Computed values

Cl⁻ + WH2Cl3⁺ ion-pair channel of gas-phase WH2Cl4 under electron impact by ωB97M-V//ωB97X-D3(BJ) (remark: not checked against measurements) → thermochemical threshold energy at 0 K 7.30 eV
dissociative electron ionisation of an isolated WH2 molecule into WH⁺, atomic hydrogen and 2 outgoing electrons by ωB97M-V//ωB97X-D3(BJ) (remark: not checked against measurements) → thermochemical threshold energy at 0 K 10.83 eV
dissociative ionization of gaseous InF2(NH2) by electron impact to give InF2 + NH2⁺ + 2 e⁻ by B2GP-PLYP-D3(BJ)//ωB97X-D3(BJ) (remark: not checked against measurements) → thermochemical threshold energy at 0 K 13.94 eV
gas-phase dissociative electron attachment e⁻ + Mo(CO)3(CNMe) → Mo(CO)3 + CNMe⁻ (as loosely held pieces), CNMe: methyl isocyanide by r²SCAN-D4//ωB97X-D3(BJ) (remark: not checked against measurements) → thermochemical threshold energy at 0 K 1.99 eV
gas-phase dissociative electron attachment e⁻ + VO(OMe)3 → VO(OMe)2 + OCH3⁻ by r²SCAN-D4//ωB97X-D3(BJ) (remark: not checked against measurements) → thermochemical threshold energy at 0 K 2.42 eV
gas-phase dissociative ionization e⁻ + WCp(CO)2(NO) → WCp(CO)(NO) + CO⁺ + 2 e⁻ by ωB97M-V//ωB97X-D3(BJ) (remark: not checked against measurements; a ground state's spin is unsure) → thermochemical threshold energy at 0 K 16.72 eV
dissociative ionization of gaseous AlH2(SiH3) by electron impact to give AlH2 + SiH3⁺ + 2 e⁻ by PBE0-D3(BJ)//ωB97X-D3(BJ) (remark: not checked against measurements) → thermochemical threshold energy at 0 K 11.08 eV
electron-attachment-induced dissociation of gaseous IrI into Ir⁻ and a neutral iodine atom by r²SCAN-D4//ωB97X-D3(BJ) (remark: not checked against measurements) → thermochemical threshold energy at 0 K 1.17 eV